Simulation summary

With r2SCAN meta-GGA, we obtain for the (10-1) facet of N$_5$OTi$_6$ in No. 12 a γ$_{surf}$ of 1.5 J/m2.
Calculations on the (01-12) facet of Pd$_3$Te$_8$ in No. 148 with r2SCAN meta-GGA yield a γ$_{surf}$ of 0.3 J/m2.
With r2SCAN+rVV10, we obtain for the (120) facet of Al$_2$MgN$_4$Si in No. 31 a γ$_{surf}$ of 2.4 J/m2.
Calculations on the (01-12) surface of Ca3MoO6 in R-3 with r2SCAN+rVV10 yield a γ$_{surf}$ of 1.2 J/m2.